Simulation summary

Q: What does GGA-PBEsol give for Cs2LiRhF6 [P-3m1] (+1% uniaxial strain along [11-20])?
A: The strain energy Es is 0.177 meV/atom and the uniaxial stress (tension positive) is 0.344 GPa.

Task: estimate the DFT-LDA result for Zn2InSb2 [Fmm2] (remark: doubtful: it includes the strain energy of another functional's geometry).
Answer: formation energy per atom 0.08 eV atom⁻¹

Q: What does HSE give for triple perovskite Ba3NiNb2O9 (under uniaxial strain of -1.5% in the [11-20] direction)?
A: The computed Eg is 4.21 eV.

Task: estimate the PBEsol+SOC result for CrGaBr2F [P4/mmm] (antiferromagnetic order between adjacent (001) planes).
Answer: computed Eg 0.00 eV

Q: What does GGA-PBEsol give for TaCo2Al5 [I4/mmm]?
A: The lowest Γ-point phonon frequency excluding acoustic modes (imaginary reported as negative) is 134.3 cm⁻¹.

Q: What does r²SCAN give for Na2ScRuO6 [I4/mmm]?
A: The lattice parameter a is 5.545 angstrom, the c lattice constant is 7.844 angstrom, the ρ is 3.965 g cm⁻³ and the average nearest-neighbor distance is 2.065 angstrom.

Task: estimate the SCAN result for Lu3InC [Pm-3m].
Answer: cell volume per atom 21.2 A^3/atom

Q: What does WC give for VPd3 [Pm-3m]?
A: The electronic density of states near the Fermi level (within about 0.2 eV) is 1.204 states/eV per atom, the DOS spin polarization near EF is 88.29 % and the largest local magnetic moment (spin contribution) is 1.349 μ_B.

Q: What does HSE give for LaYTa2O8 [P2]?
A: The lattice parameter a is 5.207 angstrom, the b-axis length is 5.614 angstrom, the c lattice constant is 5.384 angstrom, the ρ is 7.623 g cm⁻³, the average nearest-neighbor distance is 1.987 angstrom and the interaxial angle β in the conventional cell is 96.63 deg.

Q: What does PET-OMat-S (machine-learned potential) give for Eu3ScPt4 [P4/mmm]?
A: The formation energy per atom is -0.99 eV atom⁻¹.

Task: estimate the GGA-PBEsol result for Nb3Mo2Cu2 [R3m].
Answer: formation energy per atom 0.33 eV atom⁻¹

Q: What does GGA-PBEsol give for CdSc2HfO6 [P-6m2]?
A: The R at 589 nm is 14.34 %, the refractive index at 589 nm is 2.212, the imaginary part of the refractive index at 589 nm is 0.109, the refractive index at 193 nm is 2.213 and the imaginary part of the refractive index at 193 nm is 1.192.